First-principles data

| formula | space group | system | theory | remark | formation energy [eV per atom] | observed |
|---|---|---|---|---|---|---|
| cubic LaFeS3 | Pm-3m, #221 | - | PBE | doubtful: it includes the strain energy of another functional's geometry | -1.09 | - |
| AuAgSn2 | P3m1 | - | r2SCAN | - | -0.04 | - |
| Sc2O2Se | I4/mmm | - | WC | doubtful: it includes the strain energy of another functional's geometry | -3.07 | - |
| trigonal CdCo3O4 | P3m1, #156 | - | PBE | - | -0.71 | - |
| rhombohedral Li2TaNbO6 | R-3, #148 | - | PBE | - | -2.65 | - |
| rhombohedral Ga2CS | R3m, #160 | - | r2SCAN+D3(BJ) | - | -0.18 | - |
| double perovskite Sr2AlTaO6 | Fm-3m, #225 | - | PBEsol | - | -3.20 | - |
| orthorhombic Ta2GaAl | Pmmm, #47 | - | PBEsol | - | -0.18 | - |
| trigonal YScTi2O6 | P-3m1, #164 | - | PBE | - | -3.16 | - |
| rhombohedral TiSi4C5 | R3m, #160 | - | PET-OMat-S (machine-learned potential) | - | -0.19 | - |
| orthorhombic SrRuSe3 | Imma, #74 | - | MACE-MPA-0 (machine-learned potential) | - | -0.73 | - |
| tetragonal SrAg2Ge2 | I4/mmm, #139 | - | r2SCAN | - | -0.37 | - |
| ScGe2SbTe5 | P3m1 | - | r2SCAN+rVV10 | - | -0.44 | - |
| GeSi9 | Imm2 | - | PET-OMAD-S (machine-learned potential) | - | 0.00 | - |
| monoclinic MgCdZn2Te4 | Pm, #6 | - | PET-OMAD-S+D3(BJ) (machine-learned potential) | - | -0.39 | - |
| rhombohedral Cr6PAs5 | R32, #155 | - | SevenNet-l3i5 (machine-learned potential) | - | -0.27 | - |
| cubic K2HgBiF6 | Fm-3m, #225 | - | WC | doubtful: it includes the strain energy of another functional's geometry | -2.12 | - |
| orthorhombic Ca2YInSe5 | Cmc21, #36 | - | PBEsol | - | -1.53 | - |
| trigonal ZrTa2N3 | P-3m1, #164 | - | r2SCAN | doubtful: it includes the strain energy of another functional's geometry | -1.33 | - |
| orthorhombic LiNiMnO4 | Imma, #74 | - | PBE+U | - | -1.73 | - |
| TiO2 | C2221 | - | PBEsol | doubtful: it includes the strain energy of another functional's geometry | -3.05 | TiO2 (orthorhombic): formation enthalpy = -912 kJ/mol (293 K) |
| cubic NdFeS3 | Pm-3m, #221 | - | PBEsol | - | -1.01 | - |
| rhombohedral CsNaPb2F6 | R3, #146 | - | SevenNet-0 (machine-learned potential) | - | -2.47 | - |
| TiSnS2Se2 | - | free-standing 2D crystal | MACE-MPA-0 (machine-learned potential) | - | -0.60 | - |